{"formula": "vacancy-compensated Ba-doped Pca2₁ Hf0.5Zr0.5O2, Ba on 3.12% of cation sites and vacancies on 1.56% of O sites", "case": "(001) film at -2% biaxial strain, one quasi-random Zr16Hf15BaO63 cell, uniform polarization reversal through the tetragonal structure", "xc": "HSE06 on r2SCAN+rVV10 geometries", "remark": "not checked against measurements; the reversed state isn't stable", "barrier to reach the tetragonal phase [meV per formula unit]": 54.7}
{"formula": "vacancy-compensated Ga-doped Pca2₁ Hf0.25Zr0.75O2, Ga on 6.25% of cation sites and vacancies on 1.56% of O sites", "case": "stress-free, one quasi-random Zr23Hf7Ga2O63 cell, uniform polarization reversal through the tetragonal structure", "xc": "HSE06 on r2SCAN+rVV10 geometries", "remark": "not checked against measurements; the reversed state isn't stable", "barrier to reach the tetragonal phase [meV per formula unit]": 16.4}